DD-PBE0 on HSE06 geometries gives As on N's site next to B on Ga's site in wurtzite GaN (P63mc) (charge +1, spin 1/2, about Cs symmetry, nucleus: Ga with 3 N at 1.92 to 1.93 Å and 1 As at 2.31 Å, 2.31 Å from the atom with the most spin) (remark: the isotropic part lacks core polarization) a ⁶⁹Ga isotropic hyperfine coupling of -38.1 MHz and a ⁶⁹Ga anisotropic hyperfine parameter b (A∥ = a + 2b) of 4.70 MHz.
PBE0-D3(BJ) on r2SCAN+rVV10 geometries gives one He atom in a-Y2Si2O7 (at one cell's bottleneck, in a ring of 2 Y, 2 Si and 4 O atoms, centred 1.67 Å from the nearest atom of the undisturbed glass, closest contact He to O 2.11 Å) (remark: not checked against measurements; a learned potential made the glass) a permeation barrier (highest point on the lowest-barrier path through the glass, relative to the free gas) of 1.30 eV and an overall diffusion barrier along the optimal minimum-energy path (MEP) through the glass, referenced to the lowest-energy site of 1.29 eV.
ωB97X-D3(BJ) predicts that the gas-phase abstraction RhH(CO)4 + CF3 → Rh(CO)4 + CHF3 has a Hirshfeld partial charge on the Rh atom of the first product of 0.12 e, a C-H distance (new bond, second product) of 1.10 Å, a Mayer bond order of the new C-H bond in the second product of 0.99 and a Hirshfeld charge of the carbon atom in the second product of 0.21 e.
HSE06 on r2SCAN geometries predicts that a Ga atom (bonded to 4 O; 2.89 Å from the defect) at an O vacancy (charge +2; the missing O was bonded to 3 Ga; nearest metals Ga at 1.7 Å, Ga at 2.4 Å, Ga at 2.7 Å, Ga at 2.9 Å and Ga at 3.2 Å) in a-Ga-Zn-O (cation ratio Ga:Zn = 5:1) (remark: such values missed their lab check; a learned potential made the glass) has a C_Q (e²qQ/h) of ⁷¹Ga of 28.9 MHz.
r2SCAN gives N on O's site next to Sr on Hf's site in monoclinic HfO2 (P21/c) (charge +3, on the O site with 3 Hf at 2.04 to 2.14 Å) (remark: such values missed their lab check) an initial-state shift in O 1s core-electron binding energy (ΔCEBE) from its perfect-crystal value, for a single atom 5.5 Å from the defect center of 1.07 eV.
r2SCAN predicts that F_O in amorphous In-Ga-Zn-O (In:Ga:Zn = 1:3:2) (at an O site originally bonded to Ga at 1.86 Å, Ga at 1.89 Å, In at 2.19 Å) (remark: a learned potential made the glass; not checked against measurements; one site in one model) has a Fermi level, counted upwards from the conduction band minimum, at which the ion takes two electrons and parts into a neutral O vacancy and a distant ion (charge +1) of 0.73 eV.
r2SCAN gives Mo3Si (Pm-3n) (Cr3Si-type structure, in shear on (001) along [110], other stresses relaxed) a strain perpendicular to the slip plane at a shear strain of 1.4% of 0.0 %, a strain perpendicular to the slip plane at a shear strain of 3.5% of 0.0 %, a strain perpendicular to the slip plane at a shear strain of 7% of 0.2 %, a strain perpendicular to the slip plane at a shear strain of 10.5% of 0.4 %, a strain perpendicular to the slip plane at a shear strain of 14% of 0.8 % and a strain perpendicular to the slip plane at a shear strain of 17.5% of 1.2 %.
HSE06 (partly with r2SCAN force constants) + T-matrix and Boltzmann transport predicts that Cr_Ge in diamond-cubic Ge (neutral, 2 unpaired electrons, 1e20 defects/cm³) (remark: the same calculation in r2SCAN missed its lab check; leaves out scattering by the defect's spin or reorientation; from a small supercell, whose images affect the defect strongly) has a lattice thermal conductivity κ_L at 300 K in the mass-only approximation for defect scattering of 64.7 W/m·K and a lattice thermal conductivity κ_L at 300 K including only the force-constant perturbation of the defect of 37.8 W/m·K.
PBEsol ΔSCF on r2SCAN+rVV10 geometries predicts that a C atom (in C4H9O2Sb; bonded to 3 H and C; one of 2 alike) of the adsorbed product of the step O-Sb(OEt)2* + H → O-Sb(OEt)(OCHMe)* + H2 (earlier: Sb(OEt)3 binds at O-H and loses OEt as EtOH) on α-cristobalite SiO2(101) with 4.9 Q³ silanols/nm² (coverage 0.61 per nm²) (remark: its lab check passed, but had no case like this; the product may have lower forms; less sure, as electrons probably drifted into a level that the hole pulls down) has a C 1s core-level binding energy (CLBE, from the surface's pre-adsorption vacuum level, aligned to one measured peak) of 290.33 eV.
PBEsol on HSE06 geometries gives the F_O–V_O center in alpha-quartz GeO2 (P3121) (charge 0, spin 1/2, about C1 symmetry, nucleus: O with 2 Ge at 1.73 to 1.78 Å, 1.78 Å from the atom with the most spin, the lower in isotropic coupling's size of 2 such) (remark: this charge is never the stable one) a Fermi contact hyperfine coupling a_iso of ¹⁷O of -28.2 MHz, an anisotropic ¹⁷O hyperfine coupling constant b (A∥ = a + 2b) of -8.23 MHz, an oxygen-17 quadrupole coupling constant (QCC) of -7.10 MHz and a site spin magnetisation (Voronoi-cell integration) of 0.050 electrons.
r2SCAN on HSE06 geometries predicts that N on O's site next to Ti on Zr's site in monoclinic ZrO2 (P21/c) (charge 0, spin 1/2, on the O site with 3 Zr at a mean 2.09 Å, about C1 symmetry, nucleus: O with 3 Zr at 2.03 to 2.18 Å, 2.82 Å from the atom with the most spin) (remark: this charge is never the stable one; in a test radical the isotropic part was over 25% off the all-electron value) has a Fermi contact hyperfine coupling a_iso of ¹⁷O of -10.6 MHz and an anisotropic ¹⁷O hyperfine coupling constant b (A∥ = a + 2b) of -5.42 MHz.
HSE06 on r2SCAN geometries gives Y-doped GaAs (F-43m, 6.25% of Ga sites substituted, 1.4×10²¹ cm⁻³) (periodic array of neutral dopants, at the undoped r2SCAN lattice, no spin-orbit coupling) (remark: not checked against measurements) a number of free carriers each dopant contributes to the host bands of 0.00, a computed host E_g without dopants of 1.300 eV and a computed bandgap from the top of the filled bands to the bottom of the empty bands in the doped cell, on the sampled k-mesh of 1.525 eV.
HSE06-D3//r2SCAN+rVV10 predicts that Ta(NMe2)5 adsorbed on fluorinated rutile TiO2(110), with 5.2 terminal F and 5.2 bridging F per nm² (coverage 0.87 per nm², intact) (remark: not checked against measurements; its spin isn't that in which it was relaxed; the gap nearly closes, so it's sensitive to the cell and method; depends on the slab's thickness; the surface is metastable, as it has a lower form; at best metastable, as a reacted form is lower in r2SCAN+rVV10) has an E_slab+ads − E_slab − E_ads,free of -1.41 eV.
r2SCAN gives grain-boundary diffusion of Ag along the Σ11 (113)[1-10] symmetric tilt boundary of fcc Ir (remark: this method missed its lab check) a diffusion activation energy along [1-10], including any defect formation of 2.77 eV, a diffusion activation energy along [33-2], including any defect formation of 3.76 eV, an activation energy in the easiest direction minus the bulk value of -1.27 eV and a difference between grain-boundary and bulk activation energies plus segregation energy (lowest-barrier direction) of -1.71 eV.
rev-vdW-DF2//r2SCAN+rVV10 gives the reaction Cu(PMe3)* + PMe3(g) → Cu(PMe3)2* at a top Cu atom (originally bonded to 3 Cl) on CuCl(110) (1.60 nm² cell) (remark: not checked against measurements; a state may be metastable; the whole slab distorted, so it may not be the real surface) a reaction energy for uptake of the ligand of -0.94 eV.
HISS gives an O vacancy with 2 N in place of 2 O beside it near the interface of amorphous SiO2 on β-Ga2O3(-201) (1.0 Å into the β-Ga2O3 from interface 1) (remark: one site in one model; shallow levels aren't counted; involves a charge at which two N have bonded as N2 or its anion; the defect moves or rebonds away from this site; includes a wider rearrangement of the stack) a stable charge state at E_F = VBM of β-Ga2O3 of 4 e and a favored defect charge state with the Fermi level at E_C of β-Ga2O3 of 0.00 e.
r2SCAN-D4//rev-vdW-DF2 predicts that the sublimation 2 CdBr2(s) → Cd2Br4(g) (layered structure, space group P63mc, 2 formula units per primitive cell) (remark: the same calculation in rev-vdW-DF2 missed its lab check on differences between like compounds) has a magnitude of the static lattice energy (vibrations neglected) of 244.6 kJ/mol and an enthalpy of sublimation at 298 K of 239.9 kJ/mol.
r2SCAN predicts that an In atom (bonded to 5 O; 3.84 Å from the defect) (the lower in coupling of 2 such) at an O vacancy holding one H (charge +1; as H on metal; the missing O was bonded to 1 In and 2 Ga; nearest metals Ga at 1.6 Å, In at 2.1 Å, Ga at 2.1 Å, In at 3.5 Å and Ga at 3.7 Å) in a-In-Ga-O (cation ratio In:Ga = 1:1) (remark: such values missed their lab check, which had only other elements; a learned potential made the glass) has a ¹¹⁵In NMR quadrupolar coupling parameter C_Q of 138 MHz and an electric-field-gradient (EFG) asymmetry η of 0.83.
BEEF-vdW on rev-vdW-DF2 geometries gives an ordered monolayer of the carboxylic acid C12H24O3 (R-COOH → RCOO* + ½ H2, R = 11-hydroxyundecyl) on bare (111)-oriented rhodium surface (4.02 molecules per nm², 1 per cell) (remark: this kind of calculation missed its lab check; such changes were mostly too negative) a ΔΦ of -1.72 eV.
LAK on r2SCAN geometries predicts that an O atom (bonded to 2 In and 2 Zn; 2.60 Å from the defect) at interstitial H (charge -1; as a hydroxyl; nearest metals Zn at 2.5 Å, Zn at 2.7 Å, In at 2.7 Å, In at 3.0 Å and In at 3.0 Å) in a-In-Zn-O (cation ratio In:Zn = 2:1) (remark: such values missed their lab check; a learned potential made the glass; the structure isn't a minimum in HSE06; it may ionize in a larger cell; metals trap two of the electrons, and in HSE06 such forms are almost never as stable as charge +1; includes a lasting rearrangement of the glass) has an oxygen-17 quadrupolar coupling C_Q of -1.60 MHz.
DD-PBE0 on HSE06 geometries predicts that Na on Mg's site next to Ti on Mg's site in MgO (Fm-3m) (charge 0, spin 1/2, about Cs symmetry, nucleus: Ti with 6 O at 1.98 to 2.12 Å, part of the defect and with the most spin) (remark: transition-metal guests' couplings missed their lab check; much of the isotropic part may be the PAW potential's error; the orbital term is left out, and may be large) has a ⁴⁷Ti Fermi contact term a_iso of 44.9 MHz.
LAK + Landauer transport predicts that hcp Hf (30-32)[1-210] symmetric tilt boundary (remark: the same calculation in r2SCAN missed its lab check) has a RA product of 2.95 fΩ m², an average electron reflection coefficient of 60.0 % and a Landauer G/A of 0.2034 ×10¹⁵ S/m².
rev-vdW-DF2 predicts that COOH adsorbed on Mo(110) precovered with 4.5 N(CH3)2 per nm² (1.12 nm² cell) (remark: the layer rearranges into a higher form than its reference, and a lower one may exist) has a net Bader charge of the adsorbate of -0.96 e, an adsorption-induced work function shift Δφ of 0.14 eV and a highest harmonic vibrational frequency of the adsorbate of 3576 cm-1.
r2SCAN predicts that an As vacancy in the interface region of Al2O3 on As-terminated In0.5Ga0.5As(001) (1.1 Å into the In0.5Ga0.5As from interface 1, the upper As-terminated (001) face of In0.5Ga0.5As against Al2O3, at a site bonded to 1 Al + 1 Ga + 1 In) (remark: one site in one model; one charge is only metastable; not converged with the cell's size; the same calculation in HSE06 missed its lab check) has an ε(+3/+2) − E_VBM, In0.5Ga0.5As of 0.27 eV, an ε(+3/+1) − E_VBM, In0.5Ga0.5As of -0.06 eV and an ε(+2/+1) − E_VBM, In0.5Ga0.5As of -0.39 eV.